DFT results

Crystal & Space group & System & Theory & Remark & Result \\
\hline
the reaction HCOOH* → HCOO* + H* on Mo(110) precovered with 7.1 CO per nm² & - & 1.12 nm² cell & harmonic transition-state theory on optB88-vdW//rev-vdW-DF2 & the same calculation in rev-vdW-DF2 missed its lab check on clean surfaces' barriers; the layer rearranges into a higher form than its reference, and a lower one may exist; any barrier to entering the layer is left out & log10 γ (reaction probability per gas-phase collision with the surface, no blocking by the layer, 300 °C) 0.0 \\
HfZrO4 & Pc & Al on Hf's site next to Ta on Hf's site, polar orthorhombic phase, Hf and Zr in alternate (001) planes, charge +1, spin 1/2, about C1 symmetry, nucleus: Hf with 7 O at 2.05 to 2.27 Å, 3.72 Å from the atom with the most spin & r2SCAN on HSE06 geometries & the isotropic part lacks core polarization & isotropic hyperfine coupling constant of ¹⁷⁷Hf -6.96 MHz; dipolar ¹⁷⁷Hf hyperfine coupling constant T (A∥ = a_iso + 2T) 0.18 MHz \\
m-HfO2 & - & defect pair of a Mg substitutional on Hf and the Li interstitial, charge 0, spin 1/2, about C1 symmetry, nucleus: Mg with 6 O at 2.01 to 2.27 Å and 1 Li at 2.35 Å, part of the defect, 2.26 Å from the atom with the most spin & HSE06 & this charge is never the stable one; the isotropic part lacks core polarization & ²⁵Mg HFC principal component Aii (smallest in magnitude) 1.14 MHz; ²⁵Mg A-tensor eigenvalue ranked second by absolute value 1.80 MHz; principal value of A(²⁵Mg) with the greatest magnitude 1.83 MHz \\
a-SiO2 terminated by OH at an areal density of 4.1 nm⁻² & - & band of the C-C stretch of CH2 bonded to C and Si (mixed with the C-C stretch of CH3 bonded to C; one mode per cell) at the reacting site after the step O-H* + Si(nPr)Cl3 → O-Si(nPr)Cl2* + HCl, simulation cell of 1.5 nm² & r2SCAN+rVV10 & not checked against measurements; one small patch, and a learned potential made the glass; the product may have lower forms & IR intensity per cell with the field normal to the surface 16 km/mol \\
theta-Al2O3 & - & F substitutional on O, at the O site with 3 Al neighbors (average distance 1.79 Å), spin moment 0 μB in the +1 charge state and 1 μB in the 0 charge state, with the +1 charge state in a metastable structure & HISS & one charge is never the lowest (negative U); such values missed their lab check & Franck–Condon shift dFC in charge state +1, from the geometry of charge state 0 2.93 eV; SHR in charge state +1, from the geometry of charge state 0 60; effective phonon energy at charge +1, +1/0 configuration coordinate 46 meV; effective phonon energy at charge 0, +1/0 configuration coordinate 57 meV; FWHM at 0 K of the luminescence from hole capture by a centre of charge 0 0.93 eV \\
hydroxylated MgO(111) with 9.8 of its 13.1 bridging OH groups per nm² replaced by Br & - & cell area 0.92 nm² & r2SCAN+rVV10 & a rebuilt layer, which a real surface needn't reach & change in the vacuum level from the unmodified surface, with potentials aligned deep in the slab 4.32 eV \\
ZnTe & F-43m & Sb on Te's site, charge -1 & r2SCAN & - & Sb–Zn distance to the 4 nearest Zn neighbors 2.55 angstrom; force constant k of the Sb–Zn stretch (4 nearest Zn atoms) 6.0 eV/Å² \\
wurtzite AlN & - & defect pair of a Si substitutional on Al and a Ti substitutional on Al, charge -1, C1 symmetry, local vibrational mode: the only one, mainly a stretch of N-Si & r2SCAN & - & ν_harm 968 cm⁻¹; harmonic LVM frequency ω with ³⁰Si instead of ²⁸Si as the defect Si atom 961 cm⁻¹; harmonic LVM frequency for ¹⁵N instead of ¹⁴N at one nitrogen located 1.68 Å from the defect silicon 945 cm⁻¹ \\
a-Al2O3/a-SiO2 stack & - & interstitial H (charge +1; 0.1 Å into the amorphous Al2O3 from the interface; nearest its centre are H at 0.0 Å, O at 1.0 Å and O at 1.5 Å) in a stack & PBEsol on HSE06 geometries & atoms' shifts narrowly missed their lab check; one small model of the interface; includes a wider rearrangement of the stack & defect-induced initial-state O 1s core-level shift for one atom 2.6 Å from the defect center 0.33 eV; defect-induced O 1s BE shift without final-state effects (one atom 2.8 Å from the defect center, lower signed value of the 2 site types there) -0.18 eV; defect-induced initial-state O 1s binding-energy shift for one atom 2.8 Å from the defect center (higher-valued of 2 site types at that distance) 0.12 eV; defect-induced initial-state Al 2p core-level shift for one atom 2.9 Å from the defect center 0.62 eV; defect-induced initial-state O 1s core-level shift for one atom 2.9 Å from the defect center 0.09 eV; defect-induced initial-state O 1s core-level shift for one atom 3.1 Å from the defect center 0.73 eV \\
reaction hfac* → CF3C(O)CC(CF3)O* + H* on Al/Cu-terminated θ-CuAl2(101) & - & hfac: hexafluoroacetylacetonate & harmonic transition-state theory on optB88-vdW//rev-vdW-DF2 & the same calculation in rev-vdW-DF2 missed its lab check on barriers; the surface itself rearranges & log₁₀ of the forward rate constant kf (s⁻¹) at 200 °C -2.5; log₁₀ of the forward rate constant kf (s⁻¹) at 300 °C 0.2; log₁₀ of the forward rate constant kf (s⁻¹) at 400 °C 2.2; log10 of the reverse rate constant in s⁻¹ at 300 °C, per site at unit coverages 2.2 \\
amorphous indium gallium zinc oxide with an atomic ratio of In:Ga:Zn = 1:2:1 & - & O atom (bonded to 1 In and 3 Ga; to 1 In and 2 Ga without the defect; 2.55 Å from the defect) at an O vacancy holding two H (charge +2; as one H on metal and a hydroxyl; the missing O was bonded to 1 In, 1 Ga and 1 Zn; nearest metals Zn at 1.9 Å, Ga at 2.1 Å, In at 2.9 Å, Ga at 3.3 Å and Ga at 3.3 Å) & LAK on r2SCAN geometries & such values missed their lab check; a learned potential made the glass & ¹⁷O quadrupolar coupling constant C_Q 3.40 MHz \\
amorphous In-Ga-Zn oxide (In:Ga:Zn = 1:4:1) & - & O atom (bonded to 1 In and 2 Ga; 3.44 Å from the defect) at an O vacancy (charge +2; the missing O was bonded to 2 Ga and 1 Zn; nearest metals Ga at 2.0 Å, Ga at 2.3 Å, Ga at 2.6 Å, Zn at 2.7 Å and In at 3.4 Å) & LAK on r2SCAN geometries & such values missed their lab check; a learned potential made the glass; includes a lasting rearrangement of the glass & ¹⁷O quadrupolar coupling constant C_Q 4.60 MHz \\
m-ZrO2 & - & defect pair of a Ge substitutional on Zr and a Ti substitutional on Zr, charge 0, atom: Ti with 6 O at 1.84 to 2.31 Å, part of the defect & r2SCAN & - & Ti Bader charge q (ground state) 2.30 e \\
β-Si3N4(0001) with respective NH2 and NH surface densities of 6.0 and 6.0 nm⁻² & - & reaction N-H* + Al(NMe2)3 → N-Al(NMe2)2* + HNMe2 (first ligand exchange), simulation cell of area 1.50 nm² & transition-state theory on rev-vdW-DF2//r2SCAN+rVV10 & r2SCAN+rVV10 missed its lab check on barriers; the products lie above the transition state & log10(kf/s⁻¹) at 100 °C starting from the adsorbed pre-reaction complex 6.3; log10(kf/s⁻¹) at 200 °C starting from the adsorbed pre-reaction complex 7.5; log10(kf/s⁻¹) at 300 °C starting from the adsorbed pre-reaction complex 8.4; log10(kf/s⁻¹) at 400 °C starting from the adsorbed pre-reaction complex 9.0 \\
bimolecular gas-phase exchange TiHBr3 + BH3 → TiH2Br2 + BH2Br & - & - & ωB97X-D3(BJ) & - & d(Ti-Br) for the reacting bond of reactant 1 2.30 angstrom; Mayer bond index for the Ti-Br bond that reacts in the first reactant 1.20; q(Ti) (Hirshfeld, reactant 1) 0.34 e; length of the boron–hydrogen bond that reacts in the second reactant 1.20 angstrom; Mayer bond index for the B-H bond that reacts in the second reactant 0.98; Hirshfeld charge of the boron atom in the second reactant 0.18 e \\
adsorbate-free InN(10-10) & - & reaction N2H4(g) → N2H3* + H* (dissociative adsorption; N2H3 goes to the In atom and H to the N atom) at two bonded surface atoms (bare In and bare N), surface supercell of 1.61 nm² & RPBE//r2SCAN+rVV10 & not checked against measurements & precursor-state adsorption energy before reaction (negative = bound) -1.03 eV; reaction energy with the separated reactants as the zero of energy, to the product -1.93 eV \\
reaction Ni(acac)2(g) + Si2H6(g) → Ni(s) + 2 SiH3OC(CH3)(CHC(CH3)(O))(g) & - & acac: acetylacetonate & rev-vdW-DF2 & this method missed its lab check, putting depositions too far uphill & reaction energy without zero-point or thermal corrections -0.96 eV; Gibbs reaction energy at 200 °C, all gases at 1 bar each -1.02 eV; Gibbs reaction energy at 300 °C, all gases at 1 bar each -1.04 eV; Gibbs reaction energy at 400 °C, all gases at 1 bar each -1.05 eV \\
4H-SiC & P63mc & Al on Si's site next to a vacancy of C, 4H polytype, charge -2, Cs symmetry, local vibrational mode: the highest of 3, mostly of atoms other than the defect's Al, in a phonon gap & r2SCAN & its lab check passed, but had no case like this & ν_harm 696 cm⁻¹ \\
Zr-doped MgZnO2 (Pmc2₁), 12.5% Zr_Mg, 2.6×10²¹ cm⁻³ & - & ordered alloy, periodic neutral dopants, undoped r2SCAN lattice, site symmetry m, no SOC & HSE06 on r2SCAN geometries & not checked against measurements; the host is distorted throughout the cell; another form is close in energy, and other methods may prefer it; the conduction band edge is ill-defined & change in energy on doping of the lowest level arising from the conduction band edge splitting -1.053 eV; spectral weight of the lowest sublevel of the split CBM 69 %; doping-induced energy shift of the second level from the bottom of the split CB edge manifold 1.339 eV; spectral weight (split conduction band edge, 2nd-lowest level) 25 % \\
Ge vacancy near the Al2O3/Ge(001) interface & - & at a depth of 3.3 Å in the Ge from interface 1, between its upper (001) surface and Al2O3, site bound to 4 Ge & HISS & one site in one model; the defect moves or rebonds away from this site; its rebonding leaves an atom further out short of a bond; not converged with the cell's size; a charge may be bound only by the small cell; the same calculation in HSE06 missed its lab check & effective correlation energy U (negative for negative-U behavior), charge state -2 0.10 eV \\
chd* → cyclo[CH2CHCHCHCHCH]* + H* on Ir(111) at a CO precoverage of 5.8 nm⁻² & - & 1.03 nm² cell, chd: 1,3-cyclohexadiene & harmonic transition-state theory on optB88-vdW//rev-vdW-DF2 & the same calculation in rev-vdW-DF2 missed its lab check on clean surfaces' barriers; the layer rearranges into a higher form than its reference, and a lower one may exist; any barrier to entering the layer is left out; may be too fast, as any rise to the separated fragments isn't counted & log10 γ (reaction probability per gas-phase collision with the surface, no blocking by the layer, 300 °C) 0.0 \\
wurtzite GaN & P63mc & Cd on Ga's site next to In on Ga's site, charge +1, spin 1, about C1 symmetry, nucleus: Ga with 4 N at 1.93 to 1.94 Å, 3.89 Å from the atom with the most spin & PBEsol on HSE06 geometries & - & Voronoi atomic spin population ρ 0.000 electrons \\
gaseous MnCp(CO)2(NCMe) & - & name: (acetonitrile)dicarbonyl(cyclopentadienyl)manganese & r2SCAN-D4//ωB97X-D3(BJ) & not checked against measurements; the double hybrid and the other functionals disagree & adiabatic ionization energy 6.43 eV \\
Co_Si at the (101) twin boundary in C54 TiSi2 & - & 1 solute atom per 0.80 nm², axes chosen with a < b < c & r2SCAN & not checked against measurements; the host has moments that may be an artifact & Rice-Wang ΔW_sep per solute, no solute migration to a better surface site after cleavage (< 0 embrittling) -0.45 eV; solute-induced change in work of separation, without solute migration to a more stable surface site -0.09 J/m2; ΔE_seg,surf vs substitutional site in bulk TiSi2, as-cleaved solute position, negative if bound -1.48 eV \\